Calculated properties

Within PBE0-D3(BJ) on r²SCAN+rVV10 geometries, one Ar atom in densified amorphous SiO2 (remark: not checked against measurements; the glass is a bond-switching model) is found to have a 5-cell median of the bottleneck energy on the easiest permeation path through the glass, relative to the permeant in vacuum of 2.29 eV and an activation energy for diffusion, from the most stable site to the top of the easiest path through the glass (median of 5 cells) of 2.16 eV.